Calculated properties

## cubic BaF$_2$(110) on orthorhombic PdSe$_2$(001)
r2SCAN+rVV10 results
W$_{sep}$: 0.256 J m-2
shortest nearest-neighbor distance across the interface: 3.00 angstrom
dipole-induced potential shift at the interface: -0.294 eV

## Fe(110) deposited on AlF$_3$(11−20)
r2SCAN+rVV10 results
remark: this method failed a lab check: a work of adhesion's change between two substrates
W$_{sep}$: 0.590 J m-2
work of adhesion (capped at twice the metal surface energy): 0.592 J m-2
equilibrium contact angle: 142 °

## rhombohedral MgCO$_3$(10-14) on tetragonal CuBSe$_2$(110)
r2SCAN+rVV10 results
W$_{sep}$: 0.483 J m-2
shortest nearest-neighbor distance across the interface: 1.44 angstrom
dipole-induced potential shift at the interface: -0.766 eV

## cubic Pt(100) on cubic BeTe(100), fit 2
r2SCAN+rVV10 results
remark: this method failed a lab check: work of separation
W$_{sep}$: 3.25 J m-2

## cubic VH$_2$(111) on hexagonal Li$_3$As(0001), fit 2
r2SCAN+rVV10 results
remark: this method failed a lab check: work of separation
W$_{sep}$: 0.520 J m-2

## Fm-3m Al(111) on P-3m1 La2O2S(0001), fit 4
r2SCAN+rVV10 results
remark: this method failed a lab check: work of separation
W$_{sep}$: 0.971 J m-2

## hexagonal Os(0001) on cubic CoSi$_2$(111), fit 2
r2SCAN+rVV10 results
W$_{sep}$: 4.45 J m-2
shortest nearest-neighbor distance across the interface: 2.31 angstrom
interfacial contact potential: 0.221 eV

## P63/mmc La(0001) on I4/mcm CuAl2(211)
r2SCAN+rVV10 results
W$_{sep}$: 2.49 J m-2
shortest nearest-neighbor distance across the interface: 2.87 angstrom
interfacial contact potential: -0.874 eV

## Pbam PbZrO3(011) on Pna21 ZnCl2(100)
r2SCAN+rVV10 results
W$_{sep}$: 0.924 J m-2
shortest nearest-neighbor distance across the interface: 1.88 angstrom
dipole-induced potential shift at the interface: -1.17 eV

## hexagonal MoS$_2$(0001) on tetragonal Ga$_2$AsP(112) [zincblende (110)]
r2SCAN+rVV10 results
W$_{sep}$: 0.264 J m-2
shortest nearest-neighbor distance across the interface: 3.45 angstrom
dipole-induced potential shift at the interface: 0.106 eV

## P63/mmc MoS2(0001) on R-3c InF3(01-12)
r2SCAN+rVV10 results
W$_{sep}$: 0.301 J m-2
shortest nearest-neighbor distance across the interface: 2.89 angstrom
dipole-induced potential shift at the interface: -0.263 eV

## cubic Al(100) on tetragonal Ba$_2$SnO$_4$(001)
r2SCAN+rVV10 results
remark: this method failed a lab check: work of separation
W$_{sep}$: 0.937 J m-2

## cubic Ta$_3$Al$_2$C(100) on cubic SrO(100)
r2SCAN+rVV10 results
remark: this method failed a lab check: work of separation
W$_{sep}$: 1.81 J m-2

## hexagonal GaN(10-10) on rhombohedral Al$_2$O$_3$(01-12)
r2SCAN+rVV10 results
W$_{sep}$: 1.27 J m-2
shortest nearest-neighbor distance across the interface: 1.93 angstrom
dipole-induced potential shift at the interface: 0.285 eV

## P4/nmm LaOF(101) on Pnma SnSe(100)
r2SCAN+rVV10 results
W$_{sep}$: 0.468 J m-2
shortest nearest-neighbor distance across the interface: 2.24 angstrom
dipole-induced potential shift at the interface: -0.882 eV

## cubic KBr(100) on monoclinic ZrO$_2$(11-1)
r2SCAN+rVV10 results
W$_{sep}$: 0.417 J m-2
shortest nearest-neighbor distance across the interface: 2.61 angstrom
dipole-induced potential shift at the interface: -0.755 eV

## orthorhombic BaCO$_3$(100) on cubic CdTe(111)B
r2SCAN+rVV10 results
W$_{sep}$: 0.461 J m-2
shortest nearest-neighbor distance across the interface: 2.17 angstrom
dipole-induced potential shift at the interface: -1.44 eV

## cubic InP(110) on cubic CdS(110)
r2SCAN+rVV10 results
W$_{sep}$: 1.40 J m-2
shortest nearest-neighbor distance across the interface: 2.52 angstrom
dipole-induced potential shift at the interface: -0.205 eV

## cubic Li$_2$Se(110) on orthorhombic PbZrO$_3$(100)
r2SCAN+rVV10 results
W$_{sep}$: 0.860 J m-2
shortest nearest-neighbor distance across the interface: 1.82 angstrom
dipole-induced potential shift at the interface: 0.728 eV

## R-3m PdCoO2(01-15) on I4/mcm CuAl2(110)
r2SCAN+rVV10 results
W$_{sep}$: 3.50 J m-2
shortest nearest-neighbor distance across the interface: 1.86 angstrom
interfacial contact potential: -0.180 eV

## Pna21 ZnCl2(100) on Pmn21 Cu2CdSiS4(010)
r2SCAN+rVV10 results
W$_{sep}$: 0.631 J m-2
shortest nearest-neighbor distance across the interface: 2.32 angstrom
dipole-induced potential shift at the interface: 0.734 eV

## cubic KI(100) on cubic BaTe(100)
r2SCAN+rVV10 results
W$_{sep}$: 0.489 J m-2
shortest nearest-neighbor distance across the interface: 3.48 angstrom
dipole-induced potential shift at the interface: -0.632 eV

## cubic Na$_2$O(111) on rhombohedral Th$_3$N$_4$(0001)
r2SCAN+rVV10 results
W$_{sep}$: 0.987 J m-2
shortest nearest-neighbor distance across the interface: 2.74 angstrom
dipole-induced potential shift at the interface: -2.65 eV

## tetragonal Hf$_5$Te$_4$(110) on cubic Na$_2$O(110)
r2SCAN+rVV10 results
remark: this method failed a lab check: work of separation
W$_{sep}$: 1.17 J m-2